DFT results

Crystal; Symmetry; Functional; Enthalpy of formation [eV/atom]
GeS3; P21/m; r2SCAN+rVV10; -0.07